1. ordered AlSb0.125As0.875 in F-43m, Na dopant on an Al site, ordered alloy, 16e site, CN = 4 (As), mean bond 2.48 Å: DFT-HSE06 ε(-/2-) − E_v 0.68 eV, E_c − ε(-/2-) 0.98 eV